Mg2Cd4ZnTe7 (R3m) by GGA-PBEsol => Debye temperature from elastic constants 170.6 K
Ga5P4Sb (Cm) by GFN1-xTB (tight binding) => Debye temperature from elastic constants 334.5 K
Bi<sub>2</sub>Ag<sub>2</sub>RbCs<sub>3</sub> (Pm) by LC-ωPBE => Debye temperature from elastic constants 102.8 K
ZnPb<sub>3</sub>SSe<sub>3</sub> (Amm2) by PET-OMAD-S (machine-learned potential) => Debye temperature from elastic constants 159.0 K
InAu<sub>2</sub>Ba (R-3m) by HSE => Debye temperature from elastic constants 155.4 K
PbCd<sub>2</sub>Se<sub>2</sub>S<sub>2</sub> (Fmm2) by GGA-PBEsol => Debye temperature from elastic constants 161.8 K
Al<sub>3</sub>PAsSb (Imm2) by PET-OMat-S (machine-learned potential) => Debye temperature from elastic constants 364.0 K
SrYAgSe3 (Cmcm) by GGA-PBEsol => Debye temperature from elastic constants 188.1 K
Cu<sub>3</sub>MnAu<sub>8</sub> (C2/m) by SevenNet-0 (machine-learned potential) => Debye temperature from elastic constants 144.9 K
AuPd<sub>2</sub>V (P4/mmm) by HSE => Debye temperature from elastic constants 257.3 K
AlGa<sub>4</sub>AsSb<sub>4</sub> (R3m) by GGA-PBEsol => Debye temperature from elastic constants 267.9 K
ordered CsBr<sub>0.75</sub>I<sub>0.25</sub> (Cmmm) by GGA-PBEsol => Debye temperature from elastic constants 107.3 K